Crystal & Symmetry & System & Functional & Remark & Result \\
\hline
ionizing electron collision that splits a free ZrCl molecule to give Cl + Zr⁺ + 2e & - & - & B2GP-PLYP-D3(BJ)//ωB97X-D3(BJ) & not checked against measurements; a ground state's spin is unsure; an atom's spin-orbit lowering may be too small & thermochemical reaction threshold ΔE(0 K) 11.14 eV \\
decomposition of adsorbed CH2OH to adsorbed CH2 and adsorbed OH on the Mo(110) surface & - & - & harmonic transition-state theory on rev-vdW-DF2 & this method missed its lab check on barriers & log10 of the rate constant of the forward reaction in s⁻¹ at 200 °C 11.1; log10 of the rate constant of the forward reaction in s⁻¹ at 300 °C 11.5; log10 of the rate constant of the forward reaction in s⁻¹ at 400 °C 11.7; log10 of the reverse reaction rate per site in s⁻¹ at unit coverages and 300 °C -4.4 \\
model SiOCH: methylated a-SiO2, 2.8 Si-CH3 nm⁻², 1.4 OH nm⁻² & - & reaction [CH2O3S]H* + RuO4 → [CH2O3S]ORuO2(OH)* at a full inhibitor layer of methanesulfonic acid (bound by MeSO3H + OH* → CH3SO3* + H2O; 0.7 per nm²), 1.45 nm² supercell, gas pressure 10 Pa & transition-state theory on HSE06-D3(BJ)//r2SCAN+rVV10 & not checked against measurements; an unconfirmed saddle; one patch of a glass that a learned potential made; the slab may have a lower form; with estimated vibrations & log k (base 10, k in s⁻¹) for the surface reaction from the adsorbed state at 250 °C -3.2 \\
Si(100)-(2×1):H with one H per dimer atom & - & Mo(C6H6)2 adsorbed, 1.18 nm² supercell, gas pressure 10 Pa & transition-state theory on rev-vdW-DF2//r2SCAN+rVV10 & not checked against measurements; a structure isn't fully relaxed & log₁₀ of the equilibrium fractional surface coverage of the undissociated molecule at 250 °C, reactions excluded -7.7 \\
[ZnF2(H2O)4] in aqueous solution & - & oct., spin mult. 1 & ωB97M-V/SMD//B3LYP-D4 with no outer waters & - & zinc–fluorine Wiberg bond order (WBO) 0.16; WBI for the Zn–O_water bond 0.09 \\
WOF4 + Si2H6 → WO(SiH3)F3 + SiH3F silylation transition state in the gas phase & - & singlet-state reaction & ωB97X-D3(BJ) & - & breaking tungsten–fluorine bond distance 1.98 Å; Mayer bond order of the scissile tungsten–fluorine bond 0.70; breaking Si–Si bond length 2.87 Å; Si-Si Mayer bond order (breaking bond) 0.26; r(W–Si) for the bond being formed 2.62 Å; Mayer bond order of the forming W-Si bond 0.71 \\
MoO2* → MoO* + O* on Si-terminated tetragonal MoSi2(112) with 16.9 preadsorbed Si atoms/nm² & - & 1.24 nm² of surface per periodic cell & rev-vdW-DF2 & this method missed its lab check on clean surfaces' barriers; the surface itself rearranges; the layer rearranges into a lower form than its reference; the layer has a lower arrangement that the search missed; the barrier may be far too high, as the path may not begin at the reactant's lowest pose; counts from the reactant's rearranged layer; no saddle was found on the path & ΔE_max of the proposed path vs. adsorbed reactant 1.30 eV; proposed-path E_max relative to infinitely separated product adsorbates 1.34 eV \\
C-for-O substitution in the Ru(0001)/a-SiO2/Ru(0001) stack (excess O: 1.1 nm⁻²) & - & 1.1 Å from the terminating plane of the electrode at interface 1, local bonding 1 Ru + 1 Si, density per area 10.5×10¹³ cm⁻² & r²SCAN & one site in one model; the defect moves or rebonds away from this site & defect-to-electrode electron transfer (Bader charge analysis) -0.04; length of the shortest bond formed by the C atom, with Si 1.84 Å; net Bader charge of the C atom -1.32 e \\
the gas-phase dissociative ionization e⁻ + YCl2(OEt) → YCl(OEt) + Cl⁺ + 2 e⁻ & - & - & B2GP-PLYP-D3(BJ)//ωB97X-D3(BJ) & not checked against measurements & thermochemical reaction threshold ΔE(0 K) 18.12 eV \\
zinc-blende InSb & F-43m & interstitial B & DD-RSH-CAM & a lower state may be missing; this method missed its lab check & highest stable charge q 1 e; lowest stable charge state 0.00 e \\
InF2(NH2) → InF2 + NH2 (gas phase) & - & - & ωB97M-V//ωB97X-D3(BJ) & not checked against measurements & bond dissociation energy at 0 K 2.90 eV \\
Ti(NH2)Cl3* dissociation to Ti(NH)Cl3* + H* on the TiN(100) surface exposing both N and Ti & - & - & harmonic transition-state theory on RPBE//rev-vdW-DF2 & - & log10 of the rate constant of the forward reaction in s⁻¹ at 200 °C -1.3; log10 of the rate constant of the forward reaction in s⁻¹ at 300 °C 1.2; log10 of the rate constant of the forward reaction in s⁻¹ at 400 °C 2.9; log10 of the reverse reaction rate per site in s⁻¹ at unit coverages and 300 °C 6.6 \\
gas-phase ion-pair formation e⁻ + MeCH=NH → CH2CHNH⁺ (rearranged) + H⁻ + e⁻ & - & parent molecule: ethanimine & CCSD(T)//ωB97X-D3(BJ) & not checked against measurements & thermochemical reaction threshold ΔE(0 K) 11.37 eV \\
molybdenite (MoS2) & P6_3/mmc & Si-for-S substitution & HSE06 & not converged with the cell's size & zero-phonon line energy E_ZPL for capture of an electron by the defect with charge 0 1.01 eV; reorganization energy for electron capture by the q = 0 defect 0.10 eV; mean phonon energy of the q → q − 1 electron-capture transition with q = 0 42 meV; lower-bound Huang-Rhys factor for capture of an electron by the defect with charge 0 2.5; classical barrier for nonradiative electron capture in the 0 charge state 2.03 eV; peak photon energy emitted if electron capture by the 0 charge state is radiative 0.91 eV \\
hydroxylated wurtzite ZnO(10-10), with 3.0 terminal OH, 3.0 bridging OH and 3.0 H2O per nm² & - & reaction O-H* + SiMe3(NMe2) → O-SiMe3* + HNMe2 (first ligand exchange), cell cross-section 1.34 nm² parallel to the surface & HSE06-D3(BJ)//r2SCAN+rVV10 & r2SCAN+rVV10 missed its lab check on barriers & Ea from the adsorbed state 0.70 eV; relative energy of the transition state (zero = separated reactants) -0.06 eV; reverse reaction barrier relative to the adsorbed product state 0.82 eV; energetic span δE, max(Ej − Ei) with state j after state i, desorption included 0.70 eV \\
α-PbO2-type TiO2 supercell (8 formula units) containing 1 Sr on the Ti sublattice and 1 oxygen vacancy & - & most favorable arrangement found, no external stress & PBEsol & the same calculation in r2SCAN+rVV10 missed its lab check; the α-PbO2-type cell is probably only metastable; the α-PbO2-type cell is partly reconstructed; these methods wrongly put other TiO2 phases below rutile; the α-PbO2-type cell's phonons weren't tested & total energy with respect to the rutile phase -27.5 meV per formula unit \\
ordered In0.75Al0.25As & P-43m & Mo-for-Al substitution, alloy with an ordered atomic arrangement & HSE06 & - & highest stable charge q 1 e; lowest stable charge state 0.00 e \\
a free-standing (001) film of 6 cation layers cut from tetragonal (P42/nmc) Hf0.5Zr0.5O2 & - & indexed on a 3.6 × 3.6 × 5.2 Å cell, Hf and Zr in alternate planes, with 2 × (O replaced by 2 F) on each face per 26 Å² cell & LDA on r2SCAN+rVV10 geometries & not checked against measurements & parent bulk phase energy with the monoclinic (P21/c) bulk set to zero 84.5 meV per cation \\
gas-phase electron-impact dissociative ionization e + SeH(SiH3) → SeH⁺ + SiH3 + 2e & - & - & CCSD(T)//ωB97X-D3(BJ) & not checked against measurements & thermochemical reaction threshold ΔE(0 K) 12.93 eV \\
polar orthorhombic Hf0.5Zr0.5O2 (space group 29) with cation-site Ga at 6.25% and compensating O vacancies on 1.56% of the O sublattice & - & (001)-oriented film at -1% biaxial strain, single Hf15Zr15Ga2O63 special quasirandom structure & LDA & not checked against measurements & cell parameter a 5.133 Å; lattice constant b 4.936 Å; c 5.046 Å \\
second transition state in the aqueous cleavage of the Si-H bond of Si(OH)3-H by F⁻ & - & 3 further explicit waters, etchant at 1 mol/L, associative path; at this point: Si-H breaks & B3LYP-D4/C-PCM & - & Si(central)–H(leaving) bond length 2.318 Å; imaginary frequency magnitude 360 cm⁻¹ \\
amorphous In-Ga-Zn oxide (In:Ga:Zn = 3:1:1) & - & O atom (bonded to 1 In and 3 Zn at 1.94 to 2.12 Å), defect-free, quenched sample 3 & r2SCAN with semicore states & such values missed their lab check; a learned potential made the glass & oxygen-17 quadrupolar coupling C_Q 3.05 MHz \\
gaseous Ru(CO)4(NCMe) & - & name: (acetonitrile)tetracarbonylruthenium & ωB97M-V//ωB97X-D3(BJ) & not checked against measurements & vertical ionisation energy (VIE) 7.44 eV; adiabatic ionisation potential (AIP) 6.41 eV; adiabatic EA (anion relaxes to weakly associated fragments) 1.31 eV; vertical photodetachment energy of the anion (loosely associated fragments) 3.12 eV \\
monoclinic HfO2(010) between TiN(001) electrodes & - & Hf atom (bonded to 7 O at 1.96 to 2.78 Å; 2.9 Å into the monoclinic HfO2(010) from the electrode's outer plane) in a stack & PBEsol ΔSCF on r2SCAN geometries & atoms' shifts narrowly missed their lab check; one small model of the interface; the stack has a lower, rebuilt form; a final state screened by an electron from the metal, up to 1 eV under the poorly screened one; the oxide's binding energies are probably too high & ΔEB(Hf 4f) relative to HfF4 vapor (solid referred to the Fermi level, vapor to the vacuum level) -8.13 eV \\
Mo(HN(CH3)2)(N(CH3)2)(NH) adsorbed on Mo/N-terminated β-Mo2N(001) & - & - & RPBE//rev-vdW-DF2 & the same calculation in rev-vdW-DF2 missed its lab check & formation energy ΔEf with respect to solid molybdenum and gaseous CH4, NH3 and H2 4.26 eV \\
baddeleyite-type HfO2 & - & W-for-Hf substitution, M_tot = 0 μ_B at q = +2, M_tot = 1 μ_B at q = +1 & r²SCAN & the host also self-traps holes; such energies were too low in their lab check & vertical emission energy for radiative hole capture at charge state +1 1.38 eV; vertical valence-band-to-defect transition energy, initial charge +2 3.07 eV \\
clean copper (100) surface & - & ordered monolayer of the amine C8H19N (R-NH2 → RNH2*, R = octyl), grafting density 5.26 molecules/nm², 2 per simulation cell & BEEF-vdW on rev-vdW-DF2 geometries & not checked against measurements & average reaction energy per adsorbate (uncoated surface and gas as reference, negative = favourable) -0.80 eV; Φ_bare 4.74 eV \\
reaction Ni(dmap)2* → Ni(dmap)* + dmap* on Ni/Si-terminated NiSi(111) & - & dmap: 1-dimethylamino-2-propoxide & r2SCAN+rVV10//rev-vdW-DF2 & this method puts whole depositions too far uphill & energy change of the surface reaction, each species adsorbed on its own -3.31 eV \\
aqueous [WO2(C2H4NO2)(OH)2]⁻ & - & octahedral, singlet, ligand bound by 1 amine N and 1 carboxyl O; ligand, in any protonation state: glycinate & B3LYP-D4/C-PCM with 12 explicit outer waters & - & mean tungsten–carboxyl oxygen bond length 2.164 Å; average W–N(amino) bond distance 2.361 Å; average W–O(oxo) bond length 1.763 Å; d_avg(W–OH) 1.946 Å; total number of HBs donated to the outer solvating waters 3; H-bond count with outer waters (solute as acceptor) 7 \\
cubic Dy2O3 & - & interstitial As atom & r2SCAN with HSE06 band edges & a lower state may be missing & zero-phonon line (ZPL) for hole capture at q = -1 3.02 eV; Franck-Condon shift dFC for capture of a hole by a center of charge -1 1.36 eV; emission FWHM at 300 K for hole capture in charge state -1 0.67 eV \\
the gas-phase dissociative electron attachment e⁻ + InMe(SiMe3) → InMe + SiMe3⁻ & - & - & r2SCAN-D4//ωB97X-D3(BJ) & not checked against measurements & thermochemical reaction threshold ΔE(0 K) 0.41 eV \\
gas-phase addition reaction of MoO2F2 with Si2H6 giving MoO(SiH3O)(SiH3)F2 & - & - & ωB97M-V//ωB97X-D3(BJ) & not checked against measurements & ΔH‡(298 K) relative to separated reactants on the singlet surface 111.3 kJ/mol \\